Calculated properties

crystal; space group; method; remark; result
Ca1 Se2 Zn1; Cmmm, no. 65; WC; -; ω_max(Γ) of the simulation cell 248.5 cm^-1
Mo4 Pd3 Pt5; C2, no. 5; SevenNet-0 (machine-learned potential); -; "ω_max(Γ) of the simulation cell 188.9 cm^-1; formation energy referenced to the Immm phases of MoPt2 and MoPd2 -42.69 meV/atom"
Bi1 In4 O8 Sb3; R-3m, no. 166; GGA-PBEsol; -; ω_max(Γ) of the simulation cell 514.3 cm^-1
Ba1 O1 S1 Sr1; I-4m2, no. 119; MACE-MPA-0+D3(BJ) (machine-learned potential); -; ω_max(Γ) of the simulation cell 363.7 cm^-1
SrZrSbAsO8; Cm; SevenNet-l3i5+D3(BJ) (machine-learned potential); -; ω_max(Γ) of the simulation cell 865.5 cm^-1
ordered CsAl0.25Ga0.75H2; Cm, no. 8; MACE-MPA-0 (machine-learned potential); -; "ω_max(Γ) of the simulation cell 1541 cm^-1; formation energy referenced to the Cmcm phases of CsAlH2 and CsGaH2 -0.854 meV/atom"
O3 Se1 Zn2; Pn-3m, no. 224; MACE-MPA-0 (machine-learned potential); -; ω_max(Γ) of the simulation cell 348.8 cm^-1
C1 Ge1 Hf6 Si2 Ta2; C2, no. 5; PET-MAD-S 1.6 (machine-learned potential); -; "ω_max(Γ) of the simulation cell 369.5 cm^-1; formation energy referenced to the Aem2 phases of Hf3TaSiGe and Hf3TaSiC 57.32 meV/atom"
Fe1 Ge4 Mn4 Ni3; Imm2, no. 44; SevenNet-0 (machine-learned potential); -; "ω_max(Γ) of the simulation cell 265.3 cm^-1; formation energy referenced to the P63/mmc phases of MnFeGe and MnNiGe -11.16 meV/atom"
Ba2 Cu1 Ir1 O2 S4; C2/m, no. 12; MACE-MPA-0 (machine-learned potential); -; ω_max(Γ) of the simulation cell 491.2 cm^-1
Pb6 S1 Se2 Te3; Pmm2, no. 25; PET-OMat-S (machine-learned potential); -; ω_max(Γ) of the simulation cell 173.3 cm^-1
SnGe3SSe3; Pm; r2SCAN meta-GGA; -; ω_max(Γ) of the simulation cell 224.3 cm^-1
Cr3 Mn2 O16 V1 W2; Imm2, no. 44; SevenNet-l3i5 (machine-learned potential); not the ground state; "ω_max(Γ) of the simulation cell 858.1 cm^-1; formation energy referenced to the Cmmm phases of MnCr2WO8 and MnV2WO8 -8.475 meV/atom"
CuAgNb2O6; P21; SevenNet-0 (machine-learned potential); -; "ω_max(Γ) of the simulation cell 840.9 cm^-1; formation energy referenced to the P21/c phases of CuNbO3 and AgNbO3 21.86 meV/atom"
Li1 Na1 O4 W1; R3, no. 146; r2SCAN meta-GGA; -; "ω_max(Γ) of the simulation cell 964.0 cm^-1; formation energy referenced to the R-3 phases of Li2WO4 and Na2WO4 1.159 meV/atom"
Ge3 Pb1 S1 Te3; Cm, no. 8; GGA-PBEsol; -; ω_max(Γ) of the simulation cell 188.3 cm^-1
Na2MoCl4F2; C2/m; PET-OMat-S (machine-learned potential); -; ω_max(Γ) of the simulation cell 487.9 cm^-1
Pb2Sn2Se3Te; Amm2; rVV10; -; ω_max(Γ) of the simulation cell 161.9 cm^-1
As8 V1 W1; C2, no. 5; SevenNet-0 (machine-learned potential); -; "ω_max(Γ) of the simulation cell 247.5 cm^-1; formation energy referenced to the C2/c phases of WAs4 and VAs4 15.96 meV/atom"
Co6 Pd1 Pt1 Ti8; P2/m, no. 10; EAM (force field); -; "ω_max(Γ) of the simulation cell 292.5 cm^-1; formation energy referenced to the R-3m phases of Ti4Co3Pt and Ti4Co3Pd 0.866 meV/atom"
TlHgInBr5Cl; P1; GGA-PBEsol; -; "ω_max(Γ) of the simulation cell 233.6 cm^-1; Poisson's ratio ν_H in the Hill approximation 0.368; polycrystalline longitudinal sound velocity 2.102 km/s; S-wave velocity of the polycrystalline material 0.959 km/s; elastic Debye temperature θ_D 100.1 K"
Ag2 As1 Sb1 Se2; Pmn21, no. 31; PET-OMAD-S (machine-learned potential); -; "ω_max(Γ) of the simulation cell 248.0 cm^-1; formation energy referenced to the Pnma phases of AgSbSe and AgAsSe -3.678 meV/atom"
Bi2 Ca2 O8 P1 Sb1; Cm, no. 8; SevenNet-l3i5 (machine-learned potential); -; ω_max(Γ) of the simulation cell 945.5 cm^-1
Pd5 Ti2 Zr1; Imm2, no. 44; PET-OMat-S (machine-learned potential); -; ω_max(Γ) of the simulation cell 235.3 cm^-1
ordered PbS0.25Te0.125Se0.625; I4/mmm, no. 139; MACE-MPA-0 (machine-learned potential); -; "ω_max(Γ) of the simulation cell 203.8 cm^-1; formation energy referenced to the P4/mmm phases of Pb4STe3 and Pb4SSe3 7.041 meV/atom"
Ca1 Mg1 O6 Ru2; P312, no. 149; r2SCAN meta-GGA; "not the ground state; doubtful"; "ω_max(Γ) of the simulation cell 684.6 cm^-1; formation energy referenced to the P6322 phases of CaRuO3 and MgRuO3 -1.121 meV/atom"
YbGd2In3; P-3m1; PET-OMat-S (machine-learned potential); -; ω_max(Γ) of the simulation cell 134.3 cm^-1
Mo3Sb; Pm-3n; SG4; -; "ω_max(Γ) of the simulation cell 247.6 cm^-1; Poisson's ratio ν_H in the Hill approximation 0.311; polycrystalline longitudinal sound velocity 6.042 km/s; S-wave velocity of the polycrystalline material 3.167 km/s; elastic Debye temperature θ_D 416.7 K"
O3 Po4 S5; P-43m, no. 215; PET-MAD-S 1.6 (machine-learned potential); -; ω_max(Γ) of the simulation cell 299.4 cm^-1
BaSb2O4; C2/m; MACE-MPA-0+D3(BJ) (machine-learned potential); -; ω_max(Γ) of the simulation cell 705.8 cm^-1
ordered Zn0.1Cd0.1Hg0.8S0.4Se0.6; C222, no. 21; SevenNet-l3i5+D3(BJ) (machine-learned potential); -; "ω_max(Γ) of the simulation cell 275.7 cm^-1; formation energy referenced to the I-4m2 phases of CdHg4S2Se3 and ZnHg4S2Se3 -2.861 meV/atom"
ordered Mg0.2Hg0.8Se0.4S0.4Te0.2; C2, no. 5; SevenNet-0+D3(BJ) (machine-learned potential); -; "ω_max(Γ) of the simulation cell 321.8 cm^-1; formation energy referenced to the I-4m2 phases of MgHg4S4Te and MgHg4Se4Te -12.12 meV/atom"